Calculated properties

compound	symmetry	case	functional	remark	result	observed
beta-AlF3	-	-	hybrid DFT (HSE06)	-	theoretical bandgap energy 10.26 eV	AlF3 (R-3c): band gap 11.0 eV (approximate value)
Rb6PdGe4Cl24	C2/m	-	r2SCAN+rVV10	-	mean atomic volume 28.6 A^3/atom	-
ScSbTe3	C2/c	temperature: 600, bands: hse06, carriers: holes, doping: 19	perturbation theory (r2SCAN)	-	high-frequency dielectric constant used as input to AMSET 14.8	-
Bi2Ca3O6	P21/c	(010) surface	DFT (r2SCAN)	-	ionization potential (IP) 5.03 eV	-
TiPbO3	P4122	-	hybrid DFT (HSE06)	-	theoretical bandgap energy 3.14 eV	-
Sn7BaS8	R3	(02-21) surface	r2SCAN+rVV10	perhaps lowered by a distortion	surface energy per unit area 0.43 J m-2	-
alpha-KrF2	-	-	r2SCAN+rVV10	-	mean atomic volume 17.6 A^3/atom	-
SnGeS2	P21/m	-	perturbation theory (r2SCAN)	-	high-frequency dielectric constant used as input to AMSET 11.8	-
RuPt2	P4/nmm	-	r2SCAN+rVV10	-	density 18.70 g/cm3; formation energy ΔEcp relative to the most competing phases 1 meV per atom; cohesive energy Ec 6.34 eV/atom; DOS(EF) 1.09 per eV per atom	-
Be3Ca3Te2O12	Ia-3d	(110) surface	DFT (r2SCAN)	may be polar	surface energy per unit area 1.30 J m-2	-
Sn4CaTe5	Cmmm	-	r2SCAN+rVV10	-	mean atomic volume 31.9 A^3/atom	-
Ti2Nd2O7	P21	temperature: 300	r2SCAN+U	-	κL along c at room temperature (r2SCAN+U, phonon BTE) 2.05 W/m·K	-
Al4GeSiAs4	Pmn21	-	Boltzmann equation in r2SCAN	-	κL anisotropy (max/min) at room temperature from the r²SCAN phonon BTE 1.42; 300 K lattice thermal conductivity (LTC) in the lowest-κ direction from r2SCAN Boltzmann transport calculations 54.01 W/m·K; mean phonon Γ/ω at room temperature (r2SCAN BTE) 0.25 %; average κL (r2SCAN, 300 K) 65.8 W/m·K	-
Sn2Li2S3	R-3m	(01-15) surface	r2SCAN+rVV10	-	surface energy per unit area 0.33 J m-2	-
Ta2Zr3Hf2ZnO16	P1	-	DFT (r2SCAN)	-	density 8.26 g/cm3; formation energy ΔEcp relative to the most competing phases 42 meV per atom; cohesive energy Ec 7.22 eV/atom	-
AlAgTlF7	Imma	-	r2SCAN+rVV10	-	net magnetization 0.00 μB per atom	-
CuPtMg2	Fm-3m	-	r2SCAN+rVV10	-	bulk modulus 108 GPa	-
delafossite RhCuO2	-	temperature: 300, mass of: O, mass: 40.0	Boltzmann equation in r2SCAN+U, with O's mass set to 40	-	directionally averaged κL at room temperature from the r2SCAN+U phonon BTE with one element's mass altered 50.05 W/m·K; maximum directional κ_lat at room temperature from the phonon BTE with r²SCAN+U force constants and an artificial mass for one element 52.17 W/m·K; κ_lat along the lowest-conductivity axis (T = 300 K, BTE, r²SCAN+U, mass of one atomic species changed) 45.81 W/m·K; r²SCAN+U Boltzmann-transport phonon thermal conductivity anisotropy factor (maximum/minimum) at room temperature with one element's atomic mass altered 1.14; average κL without isotope scattering at room temperature (r2SCAN+U BTE, one element's mass changed) 50.76 W/m·K; mean relative phonon linewidth at room temperature (BTE, r2SCAN+U, one element's mass changed) 0.77 %	-
Sc3IrO6	R-3	-	r2SCAN+rVV10	-	net magnetization 0.00 μB per atom	-
MgWOF5	P4/mmm	temperature: 300	Boltzmann equation in PET-MAD, on a structure that the potential relaxed and DFT didn't	-	off-diagonal fraction κOD/κL at room temperature (phonon Boltzmann transport, MLFF) 5.59 %; four-phonon scattering fraction for heat-carrying phonons at room temperature (BTE, MLIP) 17.1 %; phonon mean free path at 50% cumulative lattice thermal conductivity at room temperature (BTE, machine-learning potential) 8.3 nm; a-axis lattice thermal conductivity at room temperature (BTE, machine-learned potential) 4.14 W/m·K; bb component of the lattice thermal conductivity tensor at room temperature (BTE with MLIP force constants) 4.14 W/m·K; MLIP-based BTE lattice thermal conductivity along c at room temperature 11.02 W/m·K	-
CeHf7O16	P1	temperature: 300	Boltzmann equation in PET-OMat, on a structure that the potential relaxed and DFT didn't	-	off-diagonal fraction κOD/κL at room temperature (phonon Boltzmann transport, MLFF) 15.82 %; four-phonon scattering fraction for heat-carrying phonons at room temperature (BTE, MLIP) 6.3 %; phonon mean free path at 50% cumulative lattice thermal conductivity at room temperature (BTE, machine-learning potential) 17.2 nm; a-axis lattice thermal conductivity at room temperature (BTE, machine-learned potential) 3.37 W/m·K; bb component of the lattice thermal conductivity tensor at room temperature (BTE with MLIP force constants) 4.89 W/m·K; MLIP-based BTE lattice thermal conductivity along c at room temperature 4.26 W/m·K	-
Sc4NiN3	P4/nmm	-	DFT (r2SCAN)	the magnetic order is undecided	net magnetization 0.05 μB per atom	-
CuCs2O2	Immm	-	r2SCAN+U	-	net magnetization 0.00 μB per atom	-
Na3CN5	Pm-3m	-	DFT (r2SCAN)	-	static dielectric constant 6.1	-